First-principles data

ordered Ba0.5Ca1.5Zn (P4mm, no. 99), keeping the BaSr3Zn2 lattice
functional: GGA-PBEsol
lowest optical-branch frequency at the BZ center (negative for an imaginary mode): 34.20 cm-1

SrSnS3 (R-3c, no. 167)
functional: HSE
lowest optical-branch frequency at the BZ center (negative for an imaginary mode): -78.50 cm-1

PNO (P-4)
functional: r²SCAN
lowest optical-branch frequency at the BZ center (negative for an imaginary mode): 87.77 cm-1
average κL at 300 K: 39.85 W/m-K
κph(300 K) perpendicular to the c axis: 43.96 W/m-K
c-axis κ_lat at 300 K: 31.63 W/m-K
isotopically pure lattice thermal conductivity κ_pure at 300 K, averaged over x, y and z: 39.88 W/m-K

PbHgTeSe (Cm)
functional: r²SCAN
lowest optical-branch frequency at the BZ center (negative for an imaginary mode): 15.76 cm-1

MgAgAl4 (C2/m, no. 12), +1.6% (001) biaxial strain
functional: GGA-PBEsol
lowest optical-branch frequency at the BZ center (negative for an imaginary mode): 79.45 cm-1

Rh2GaGe (Fm-3m)
functional: optB88-vdW
lowest optical-branch frequency at the BZ center (negative for an imaginary mode): 128.2 cm-1

TaMoRu3Co3 (P4mm, no. 99)
functional: GGA-PBEsol
lowest optical-branch frequency at the BZ center (negative for an imaginary mode): 127.6 cm-1
ab-plane electron-phonon resistivity at 300 K: 14.03 micro-ohm cm
c-axis electron-phonon resistivity at 300 K: 23.27 micro-ohm cm
λ: 0.333
300 K electron mean free path: 6.552 nm

Cd2MnS3 (P63mc, no. 186), +2% (11-20) biaxial strain
functional: GGA-PBEsol
remark: not the ground state
lowest optical-branch frequency at the BZ center (negative for an imaginary mode): 25.58 cm-1

YTaAs (I4/mmm), +2.25% biaxial strain in the (001) plane
functional: PET-OMAD-S (machine-learned potential)
lowest optical-branch frequency at the BZ center (negative for an imaginary mode): 108.2 cm-1

Mg2CdZn2Se5 (R3m, no. 160), +1.5% biaxial (0001) strain at constant perpendicular cell length
functional: GGA-PBEsol
lowest optical-branch frequency at the BZ center (negative for an imaginary mode): 31.62 cm-1

ordered Ga0.4Al0.6N (R3m, no. 160)
functional: r²SCAN
lowest optical-branch frequency at the BZ center (negative for an imaginary mode): 97.56 cm-1
average κL at 300 K: 133.6 W/m-K
κph(300 K) perpendicular to the c axis: 160.4 W/m-K
isotopically pure lattice thermal conductivity κ_pure at 300 K, averaged over x, y and z: 143.0 W/m-K

BaRh2GeAs (I4mm, no. 107), +3% biaxial (001) strain at constant perpendicular cell length
functional: HSE
lowest optical-branch frequency at the BZ center (negative for an imaginary mode): 67.52 cm-1

NbRuMo4 (Cmmm)
functional: SevenNet-l3i5 (machine-learned potential)
lowest optical-branch frequency at the BZ center (negative for an imaginary mode): 63.32 cm-1

Au2AgAl (C2/m, no. 12), keeping the Au2AgZn lattice
functional: GGA-PBEsol
lowest optical-branch frequency at the BZ center (negative for an imaginary mode): 79.19 cm-1

Ti3Sn (Pm-3m, no. 221)
functional: HSEsol
lowest optical-branch frequency at the BZ center (negative for an imaginary mode): 133.6 cm-1

MgZn2O3 (Immm, no. 71)
functional: GGA-PBEsol
lowest optical-branch frequency at the BZ center (negative for an imaginary mode): 137.4 cm-1
average κL at 300 K: 10.88 W/m-K
isotopically pure lattice thermal conductivity κ_pure at 300 K, averaged over x, y and z: 11.02 W/m-K

Ni2CuSi (I4/mmm, no. 139)
functional: PET-OMat-S (machine-learned potential)
lowest optical-branch frequency at the BZ center (negative for an imaginary mode): 158.8 cm-1

ZrTiPt2Si2 (P-4m2, no. 115), -3% (001) biaxial strain
functional: GGA-PBEsol
lowest optical-branch frequency at the BZ center (negative for an imaginary mode): 105.1 cm-1

InGaAlVAs4 (Pm, no. 6)
functional: GGA-PBEsol
lowest optical-branch frequency at the BZ center (negative for an imaginary mode): 38.91 cm-1

Nb3Sc2Zn (P4/mmm, no. 123)
functional: PET-OMat-S (machine-learned potential)
lowest optical-branch frequency at the BZ center (negative for an imaginary mode): 61.02 cm-1

SiW (P4/nmm)
functional: GGA-PBEsol
lowest optical-branch frequency at the BZ center (negative for an imaginary mode): 171.5 cm-1
ab-plane electron-phonon resistivity at 300 K: 15.20 micro-ohm cm
c-axis electron-phonon resistivity at 300 K: 15.15 micro-ohm cm
λ: 0.161
300 K electron mean free path: 17.22 nm

Ag2ZnSnS4 (I-42m), -1% biaxial strain in the (110) plane
functional: HSE
lowest optical-branch frequency at the BZ center (negative for an imaginary mode): 48.75 cm-1

dimercury difluoride (HgF) (I4/mmm, no. 139)
functional: DFT-LDA
lowest optical-branch frequency at the BZ center (negative for an imaginary mode): 46.55 cm-1

TiAl3-type Pd3In (I4/mmm, no. 139), under 2.5 GPa pressure
functional: PET-OMat-S (machine-learned potential)
lowest optical-branch frequency at the BZ center (negative for an imaginary mode): 128.5 cm-1